First-principles data

formula & symmetry & case & method & remark & result & experiment \\
\hline
trirutile WV₂O₆ & - & substitutional Sc impurity at the W site (Sc(W)), 1 of 4 replaced & r2SCAN & - & energy of substitution -3.5 eV & - \\
ZnV₂O₆ (zinc metavanadate) & Amm2 & neutral O vacancy (Vac(O)) (2-fold site), 36-atom supercell, referenced to the pure elements & PBEsol & doubtful & formation enthalpy 4.5 eV & - \\
Mo₂P₃ & P6̄m2 & substitutional As impurity at the P site (AsP) (6-fold site), 1 of 21 replaced & r2SCAN & - & energy of substitution 0.9 eV & - \\
scheelite strontium tungstate & I4₁/a & - & r2SCAN & - & mean nearest-neighbour (NN) spacing 1.927 Å; lattice parameter a 5.446 Å; c 11.94 Å; average distance from Sr to its 8 nearest neighbors 2.599 Å & a = 5.4 Å (tetragonal) \\
Mg₂HfZn₃ & - & (101) surface slab, ~12 Å thick ({310} of the parent cubic lattice), outermost Mg replaced by Li & PBEsol & - & E_vac − EF 3.7 eV & - \\
A15 niobium-tin & Pm3̄n & - & LDA & - & density of electronic states g(E) within roughly 0.4 eV on either side of the Fermi level 1.196 states/eV per atom & - \\
Al₅Sb₃Se₃ & Pmm2 & substitutional Si impurity at the Al site (SiAl) (next to 3 Sb and 1 Se), with 10% silicon & HSE06 & - & theoretical largest gap near EF 1.332 eV; theoretical gap between the highest occupied and lowest unoccupied levels 0.000 eV & - \\
Zr₃TaTe₈ & R3̄m & neutral Zr vacancy (VZr), 24-atom supercell, referenced to the pure elements & HSE06+D3(BJ) & doubtful: it includes the strain energy of another functional's geometry & formation enthalpy 5.3 eV & - \\